LaZn (space group Pm-3m) (on the lattice of LuZn) was studied in mBEEF, where its electronic density of states near the Fermi level (within about 0.2 eV) equals 0.829 states/eV per atom and its mean Fermi velocity ⟨v_F⟩ equals 5.491 10⁵ m/s.
HfNiP (space group #187) (biaxially strained by +2.4% in the (0001) plane, cell otherwise fixed) was studied in r²SCAN+SOC, where its electronic density of states near the Fermi level (within about 0.2 eV) equals 0.543 states/eV per atom, its mean Fermi velocity ⟨v_F⟩ equals 4.181 10⁵ m/s, its elastic strain energy equals 25.52 meV atom⁻¹ and its average in-plane stress (tensile positive) equals 11.19 GPa.
La₂Rh₃Pt (space group #166) was studied in r²SCAN, where its electronic density of states near the Fermi level (within about 0.2 eV) equals 0.540 states/eV per atom, its Drude plasma energy ħω_p averaged over directions equals 3.474 eV, its free-carrier plasma energy in the ab plane equals 3.435 eV, its intraband plasma frequency ω_p (E ∥ c) equals 3.550 eV, its directionally averaged resistivity–mean free path product equals 16.12 10⁻¹⁶ Ω m² and its ρλ figure of merit for basal-plane transport equals 16.59 10⁻¹⁶ Ω m².
AgPtCu (space group #129) (with the lattice vectors of CoPtCu) was studied in LDA, where its electronic density of states near the Fermi level (within about 0.2 eV) equals 0.348 states/eV per atom.
Within HSE, PdAuAgIn (space group #119) ((100) biaxial strain, ε = -1.2%) is found to have an electronic density of states near the Fermi level (within about 0.2 eV) of 0.295 states/eV per atom, a mean Fermi velocity ⟨v_F⟩ of 12.35 10⁵ m/s, an elastic strain energy of 1.484 meV atom⁻¹ and an average in-plane stress (tensile positive) of -1.226 GPa.
Within r²SCAN, HfTaSi₂ (space group #123) (with the lattice vectors of HfTaAl₂) is found to have an electronic density of states near the Fermi level (within about 0.2 eV) of 0.574 states/eV per atom, a Drude plasma energy ħω_p averaged over directions of 6.547 eV, a free-carrier plasma energy in the ab plane of 6.496 eV, an intraband plasma frequency ω_p (E ∥ c) of 6.647 eV, a directionally averaged resistivity–mean free path product of 8.981 10⁻¹⁶ Ω m² and a ρλ figure of merit for basal-plane transport of 9.338 10⁻¹⁶ Ω m².
Within HSE, Sr₂N₂H (space group #15) (remark: doubtful: the k-mesh, or the interpolation on it, may be too coarse) is found to have an electronic density of states near the Fermi level (within about 0.2 eV) of 0.176 states/eV per atom.
Within LDA, HfCuSn (space group #216) is found to have an electronic density of states near the Fermi level (within about 0.2 eV) of 0.515 states/eV per atom, a mean Fermi velocity ⟨v_F⟩ of 5.504 10⁵ m/s, a G_H of 64.59 GPa, a Hill Young's modulus E_H of 167.7 GPa, a c11 of 235.6 GPa and a c12 of 89.86 GPa.
Within GGA-PBEsol, ordered Sn₀.₃₇₅Ge₀.₆₂₅ (space group #8) ((001) biaxial strain, ε = +3%) is found to have an electronic density of states near the Fermi level (within about 0.2 eV) of 0.097 states/eV per atom, an elastic strain energy of 14.94 meV atom⁻¹ and an average in-plane stress (tensile positive) of 2.827 GPa.
Within AM05, Mg₂Cu (space group #194) (with the lattice vectors of Mg₂Pd) is found to have an electronic density of states near the Fermi level (within about 0.2 eV) of 0.301 states/eV per atom.
Within LDA (VWN), Ni₂AgZn (space group #123) (P = 6 GPa) is found to have an electronic density of states near the Fermi level (within about 0.2 eV) of 0.379 states/eV per atom and a mean Fermi velocity ⟨v_F⟩ of 5.177 10⁵ m/s.
Within GGA-PBEsol, Zr₂Zn₃In (space group #25) is found to have an electronic density of states near the Fermi level (within about 0.2 eV) of 0.539 states/eV per atom.